DFT results

BaZnGeSb2 (No. 187) / TPSS / DOS within ~0.2 eV of EF: 0.157 states/eV per atom